Computed values

According to WC, HfZrO4 (P-4m2) (+3% biaxial strain in the (100) plane) has a mean atomic volume of 11 Å3/atom. According to PET-OMat-S+D3(BJ) (machine-learned potential), K3TaNb2O9 (Cmmm) (-1% uniaxial strain along [010]) has a mean atomic volume of 13 Å3/atom. According to PET-OMat-S (machine-learned potential), Zn3S2Se (No. 9) (-0.8% uniaxial deformation along [100]) has a mean atomic volume of 21 Å3/atom. According to PBEsol, Sn2TiSiO8 (No. 35) has a mean atomic volume of 11 Å3/atom. According to PBE+D3(BJ), ordered In0.75Ga0.25Te0.25Se0.75 (No. 156) has a mean atomic volume of 29 Å3/atom. At the LDA level, TlSe-type In0.5Ga0.5Se (No. 140) (-1.5% (100) biaxial strain) shows a mean atomic volume of 23 Å3/atom. According to PET-MAD-S 1.6 (machine-learned potential), Ta3WTiC5 (Imm2) has a mean atomic volume of 11 Å3/atom. At the r2SCAN level, intermetallic LiPd2Cd (No. 225) shows a mean atomic volume of 15 Å3/atom.